First-principles data

BaPdO₃ in P6₃cm was studied in r2SCAN meta-GGA, where its formation energy equals -1.66 eV/atom. Within r2SCAN+rVV10 shifted to the HSE06 gap, Cs₄HfSe₄ in I-42m is found to have an ordinary refractive index at 589 nm of 2.06 and a n_c(589 nm) of 2.07. Within HSE06 hybrid DFT, Rb₃Ca₂UO₆ in C2/m is found to have a calculated band gap of 3.95 eV. Within r2SCAN+rVV10, La₆ZnSb₂ in P-62m is found to have a ρλ along the worst axis of 64.5 ×10⁻¹⁶ Ω m² and a current spin polarization of 59 %. Within r2SCAN+rVV10 shifted to the HSE06 gap, Na3I2Cl in Immm is found to have a RI (long-wavelength limit) of 1.78, a clamped-ion dielectric permittivity ε(∞) of 3.18, a n(589 nm) of 1.82, a long-wavelength birefringence of 0.003, a birefringence Δn at 589 nm of 0.004 and an Abbe's number of 29. Sr₂Pd₃AgIn₄ in P-4m2 was studied in r2SCAN meta-GGA, where its NN Pd–In separation equals 2.63 Å, its NN Ag–In separation equals 2.73 Å and its NN Sr–Pd separation equals 3.46 Å. Within r2SCAN+rVV10, Li₂Pb₃ThTe₆ in C2/m is found to have an energy above the ground-state hull of 22 meV per atom, a cohesive energy (E_coh) of 3.70 eV/atom, a ρ of 7.06 g/cm3 and a spin-orbit-corrected formation energy per atom of -0.823 eV/atom. Within r2SCAN meta-GGA, Mg3TaPd12 in P4/mmm is found to have a formation energy of -0.49 eV/atom. SiSeS in Cmmm was studied in r2SCAN+rVV10, where its shear elastic modulus equals 10.2 GPa, its Young modulus equals 26.1 GPa, its Poisson's coefficient ν equals 0.27, its ρ equals 3.11 g/cm3, its K equals 13.9 GPa and its universal anisotropy equals 10. In experiments on SiSeS (phase not stated), the density is 2.67 g/cm³ (orthorhombic, shock-synthesised, X-ray density). Within r2SCAN meta-GGA, NiCu₂ in Pnma is found to have an interband ε_2 at 3 eV of 11 and an interband ε_2 at 5 eV of 5.0. Ti₄GaSiN₂ in P-6m2 was studied in r2SCAN meta-GGA, where its interband ε_2 at 3 eV equals 13 and its interband ε_2 at 5 eV equals 11. Within r2SCAN meta-GGA, Cr2TiS4 in Cm is found to have a mean Cr Bader volume of 10.0 Å^3, a mean Ti Bader volume of 9.3 Å^3 and a mean S Bader volume of 22.5 Å^3. Within r2SCAN meta-GGA, Sr₂RuIrIn₄ in Amm2 is found to have a real relative permittivity (n² − k²) at 633 nm of -2.9 and an ε_2 at 633 nm of 15. AgNi₃O₂F₆ in P-3m1 was studied in r2SCAN+U, where its interband ε_2 at 3 eV equals 0.52 and its interband ε_2 at 5 eV equals 1.4. Within r2SCAN meta-GGA, LaRh₆Si₃Sb in P-6m2 is found to have a principal component of the electric field gradient at the antimony site of 2.90 ×10²¹ V/m², an asymmetry parameter η of the Sb EFG tensor of 0.00, an absolute value of eQV_zz/h at the antimony nucleus of 38.1 MHz and a highest Sb NQR frequency of 11.4 MHz. Within r2SCAN+rVV10, Sr₄Bi₂N in Cmmm is found to have a NN Sr–N separation of 2.51 Å and a NN Sr–Bi separation of 3.49 Å.